At the transition-state theory on rev-vdW-DF2//r²SCAN+rVV10 level, the reaction [C4H9S]* + HfCp(OMe)3 → OMe* + [C4H9S]Hf(C5H5)(OMe)2 (HfCp(OMe)3 = (cyclopentadienyl)trimethoxohafnium) at a full inhibitor layer of butanethiol (bound by BuSH + OH* → C4H9S* + H2O; 3.3 per nm²) on amorphous HfO2 film surface with an areal OH density of 6.7/nm² (in-plane cell area 1.19 nm², pressure of the gas 10 Pa) (remark: not checked against measurements; from a constrained structure, not a true saddle; in the adsorbed product the ligand only bridges to the surface; one patch of a glass that a learned potential made; with estimated vibrations) shows a log10 of the reverse rate constant in s⁻¹ (250 °C) of 12.0.
At the transition-state theory on optB88-vdW//r²SCAN+rVV10 level, tricarbonyl(trimethylenemethane)ruthenium adsorbed on a full inhibitor layer of diethyl disulfide (bound by Et2S2 → 2 C2H5S*; 2.5 per nm²) on bare Ru(0001) (1.57 nm² cell) (remark: not checked against measurements; with estimated vibrations) shows a log10 of the rate constant of molecular desorption in s⁻¹ (150 °C) of 12.8.
According to r²SCAN+rVV10, the reaction N-H* + HfCp(NMe2)3 → N-Hf(NMe2)3* + CpH (HfCp(NMe2)3 = (cyclopentadienyl)tris(dimethylamido)hafnium) on α-cristobalite SiO2(101) with 4.9 NH2 per nm² (1.63 nm² cell) (remark: not checked against measurements; the slab has a lower form; the surface is metastable, as it has a lower form) has a reaction energy (from the separated reactants to the adsorbed products) of -0.27 eV, a reaction energy (from the separated reactants to the separated products) of 0.18 eV and a desorption energy of the gaseous product of 0.45 eV.
According to transition-state theory on r²SCAN+rVV10, Mo(CO)6 adsorbed on a full inhibitor layer of thiophene (bound by thiophene → C4H3S* + ½ H2; 3.9 per nm²) on bare TiN(100) (1.78 nm² cell, gas at 10 Pa) (remark: not checked against measurements; its electronic state is in doubt; with estimated vibrations) has a log10 of the equilibrium fractional coverage by the intact molecule, ignoring reactions (250 °C) of -7.4.
At the transition-state theory on rev-vdW-DF2//r²SCAN+rVV10 level, the reaction HfCl4 → HfCl3* + Cl* at a full inhibitor layer of (3-aminopropyl)triethoxysilane (bound by APTES → SiC7H18NO2* + C2H5O*; 1.3 per nm²) on W(110) (clean surface) (in-plane cell area 1.48 nm², pressure of the gas 10 Pa) (remark: not checked against measurements; from a constrained structure, not a true saddle; the inhibitors move aside, over an unknown barrier; the reference layer relaxed to a lower form; the top may be a constrained point on the way into the layer; with estimated vibrations) shows a Arrhenius activation energy of the reaction from the adsorbed state (250 °C) of 0.62 eV, a log10 of the rate constant of the reaction from the adsorbed state in s⁻¹ (250 °C) of 5.6, a log10 of the reverse rate constant in s⁻¹ (250 °C) of -0.7 and a log10 of the forward rate per site in s⁻¹, ignoring the reverse reaction (250 °C) of -3.5.
At the r²SCAN+rVV10 level, the reaction [C6H6N]* + MoCl5 → Cl* + [C6H6N]MoCl4* at a full inhibitor layer of aniline (bound by aniline → C6H6N* + ½ H2; 3.9 per nm²) on bare Cu(100) (1.01 nm² cell) (remark: not checked against measurements; the top may be a constrained point on the way into the layer) shows a transition-state energy (relative to the separated reactants) of -0.05 eV.